Simulation summary

gaseous tBuCl, name: tert-butyl chloride; ωB97X-D3(BJ); sum of Hirshfeld atomic charges within each CH3 group: 0.02 e; Hirshfeld charge of the C atom with no attached H: 0.03 e; net atomic charge of chlorine in the Hirshfeld scheme: -0.10 e
gaseous Me2CO⁺, doublet, cation of: acetone; ωB97X-D3(BJ); sum of Hirshfeld atomic charges within each CH3 group: 0.32 e; Hirshfeld charge of the C atom with no attached H: 0.25 e; net atomic charge of oxygen in the Hirshfeld scheme: 0.12 e; net spin population on each CH3 unit in the Hirshfeld (stockholder) scheme: 0.12; spin population from Hirshfeld analysis on the carbon atom carrying no hydrogen: 0.06; spin population (Hirshfeld) of the oxygen atom: 0.71
gaseous Me2S2⁺, doublet, cation of: dimethyl disulfide; ωB97X-D3(BJ); sum of Hirshfeld atomic charges within each CH3 group: 0.22 e; Hirshfeld charge on each S atom: 0.28 e; net spin population on each CH3 unit in the Hirshfeld (stockholder) scheme: 0.04; spin population (Hirshfeld) of each sulfur atom: 0.46
gaseous Et2S, name: diethyl sulfide; ωB97X-D3(BJ); sum of Hirshfeld atomic charges within each CH3 group: 0.01 e; sum of Hirshfeld atomic charges within each CH2 group: 0.02 e; net atomic charge of sulfur in the Hirshfeld scheme: -0.06 e